- zinc-blende GeSi, Ca_{Si} center, ordered model, neutral, Ca relaxed off the site, 1e20 defects/cm³: HSE06 (partly with r2SCAN force constants) + T-matrix and Boltzmann transport (remark: the same calculation in r2SCAN missed its lab check; rough, as its electronic state depends on the k-points; the real, disordered material conducts heat much less well; rough, as it relaxed to another structure than r2SCAN's; that move may be an artifact of one k-point; rough, as its distortion may be an artifact of one k-point) average rate of phonon scattering by defects at 0.5 THz from bond-stiffness changes alone 0.25 ns⁻¹, average rate of phonon scattering by defects at 1 THz from bond-stiffness changes alone 5.7 ns⁻¹, average rate of phonon scattering by defects at 1.5 THz from bond-stiffness changes alone 91 ns⁻¹, average rate of phonon scattering by defects at 2 THz from bond-stiffness changes alone 210 ns⁻¹, average rate of phonon scattering by defects at 3 THz from bond-stiffness changes alone 170 ns⁻¹, average rate of phonon scattering by defects at 4 THz from bond-stiffness changes alone 120 ns⁻¹
- dissociation of adsorbed SiH2F into adsorbed SiHF and adsorbed H on the Si-terminated (021) surface of C49-TiSi2 (indexed with a < c < b): harmonic transition-state theory on rev-vdW-DF2 (remark: this method missed its lab check on barriers; the surface itself rearranges) decadic logarithm of the forward rate coefficient in s⁻¹ at 200 °C 8.8, decadic logarithm of the forward rate coefficient in s⁻¹ at 300 °C 9.4, decadic logarithm of the forward rate coefficient in s⁻¹ at 400 °C 9.9, log10 of the backward rate constant in site⁻¹ s⁻¹ at 300 °C and unit coverages 8.0
- the reaction Ir(acac)3* + O* → Ir(acac)2* + CH3C(O)2CHC(CH3)O* on Ir(111), acac: acetylacetonate: harmonic transition-state theory on optB88-vdW//rev-vdW-DF2 (remark: the same calculation in rev-vdW-DF2 missed its lab check on barriers; the path may rise further; the barrier may be far too high, as the path may not begin at the reactant's lowest pose; only an estimate, as no saddle converged) log10 k_fwd (s⁻¹ per site, unit coverages) at 200 °C -5.5, log10 k_fwd (s⁻¹ per site, unit coverages) at 300 °C -2.3, log10 k_fwd (s⁻¹ per site, unit coverages) at 400 °C 0.0, log10 of the backward rate constant in site⁻¹ s⁻¹ at 300 °C and unit coverages -9.4
- amorphous In-Ga-Zn oxide (In:Ga:Zn = 2:1:1), O atom (bonded to 2 Ga and 2 Zn; 2.82 Å from the defect) at an O vacancy holding one H (charge -1; as H on metal; the missing O was bonded to 1 Ga and 2 Zn; nearest metals Zn at 1.6 Å, Ga at 1.6 Å, Zn at 2.2 Å, Zn at 2.6 Å and In at 3.3 Å): DFT (r2SCAN) (remark: such values missed their lab check; a learned potential made the glass; the structure isn't a minimum in HSE06; it may ionize in a larger cell; metals trap two of the electrons, and in HSE06 such forms are almost never as stable as charge +1) nuclear quadrupole coupling constant C_Q of ¹⁷O 2.00 MHz, asymmetry parameter of the nuclear quadrupole interaction 0.78